Calculated properties

ScVGe (P-62m), NSP calculation; r2SCAN; density: 5.40 g/cm³; cohesive energy: 4.76 eV/atom; states at Fermi level: 0.139 per eV per atom